DFT results

Crystal; Space group; Case; Functional; Voronoi spin population of the atom [electrons]
diamond cubic Si; Fd-3m; substitutional Co atom (CoSi), charge -1, spin 1, about Cs symmetry, nucleus: Si with 4 Si at 2.34 to 2.36 Å, 5.93 Å from the atom with the most spin; PBEsol on HSE06 geometries; 0.023
4H-SiC; -; N–vacancy defect pair (NC–VC), 4H polytype, charge 0, spin 1/2, on the hexagonal site of C and the quasi-cubic site of C, about Cs symmetry, nucleus: Si with 2 C at 2.01 Å and 3 Si at 2.37 to 2.63 Å, 2.63 Å from the atom with the most spin; PBEsol on HSE06 geometries; 0.119